Calculated properties

At the r2SCAN+rVV10 level, H2SO4 [P21/c] shows a H–O nearest-neighbor distance of 0.99 Å and a S–O nearest-neighbor distance of 1.43 Å.
According to r2SCAN+rVV10, tetragonal Ca2Cl7Cs2In [#139] has a Ca–Cl nearest-neighbor distance of 2.66 Å, a Cs–Cl nearest-neighbor distance of 3.41 Å and an In–Cl nearest-neighbor distance of 3.67 Å.
According to r2SCAN+rVV10, monoclinic Br5LaPr [#11] has a Pr–Br nearest-neighbor distance of 2.99 Å and a La–Br nearest-neighbor distance of 3.04 Å.
According to r²SCAN, monoclinic La8Mg2Y [#12] has a La–Mg nearest-neighbor distance of 3.32 Å and a La–Y nearest-neighbor distance of 3.50 Å.
At the r²SCAN level, VMo5 [Cmmm] shows a Mo–Mo nearest-neighbor distance of 2.69 Å and a V–Mo nearest-neighbor distance of 2.69 Å.
According to r2SCAN+rVV10, rhombohedral Gd2GePo [#166] has a Gd–Ge nearest-neighbor distance of 2.93 Å and a Gd–Po nearest-neighbor distance of 3.24 Å.
According to r²SCAN, triclinic Mg2O18Ru7 [#2] has a Ru–O nearest-neighbor distance of 1.81 Å and a Mg–O nearest-neighbor distance of 2.02 Å.
According to r²SCAN, orthorhombic Au3SnY2 [#25] has an Au–Sn nearest-neighbor distance of 2.69 Å, an Au–Au nearest-neighbor distance of 2.71 Å and an Y–Au nearest-neighbor distance of 3.12 Å.
At the r2SCAN+U level, RbVF3 [Pm-3m] shows a V–F nearest-neighbor distance of 2.09 Å and a Rb–F nearest-neighbor distance of 2.96 Å.
At the r²SCAN level, orthorhombic GeS4Th5 [#71] shows a Th–S nearest-neighbor distance of 2.86 Å and a Th–Ge nearest-neighbor distance of 2.90 Å.
According to r²SCAN, orthorhombic Cu2In7La3 [#65] has a Cu–In nearest-neighbor distance of 2.56 Å and a La–In nearest-neighbor distance of 3.26 Å.
At the r²SCAN level, monoclinic Ca8PtSn2 [#12] shows a Ca–Pt nearest-neighbor distance of 2.94 Å and a Ca–Sn nearest-neighbor distance of 3.21 Å.
At the r²SCAN level, rhombohedral CoSe6Ti3 [#148] shows a Co–Se nearest-neighbor distance of 2.54 Å and a Ti–Se nearest-neighbor distance of 2.56 Å.
According to r²SCAN, La8C3NCl4 [R-3m] has a La–N nearest-neighbor distance of 2.60 Å, a La–C nearest-neighbor distance of 2.63 Å and a La–Cl nearest-neighbor distance of 3.14 Å.
At the r²SCAN level, orthorhombic CsKO3Sn [#63] shows a Sn–O nearest-neighbor distance of 1.94 Å, a K–O nearest-neighbor distance of 2.60 Å and a Cs–O nearest-neighbor distance of 3.02 Å.
According to r2SCAN+rVV10, tetragonal AlKPo2 [#140] has an Al–Po nearest-neighbor distance of 2.75 Å and a K–K nearest-neighbor distance of 3.56 Å.